zincblende SZn, chromium interstitial (Cr_i) by r2SCAN -> nearest-neighbour Cr–S distance, charge state +3 2.55 angstrom, nearest-neighbour Cr–S distance, charge state 0 2.34 angstrom